Within PBEsol, TiO₂:Y,Li (rutile, 1 Y_Ti + 1 Li_i in 8 f.u.) (lowest-energy configuration found, relaxed to zero stress, space group P1, parent rutile axes with a ≤ b) (remark: not checked against measurements; the cell is polar, so this may be a frozen ferroelectric's response; undoped rutile TiO2 comes out much too soft; includes local shifts around the defects) is found to have an ionic polarization calculated from formal charges of 14.4 μC/cm2.
Within r²SCAN+rVV10, perovskite CaTiO3 ((001) film at +2% biaxial strain, space group Pmn21, pseudocubic axes a ≤ b) (remark: not checked against measurements; the cell is polar, so this may be a frozen ferroelectric's response) is found to have an ionic polarization calculated from formal charges of 19.1 μC/cm2.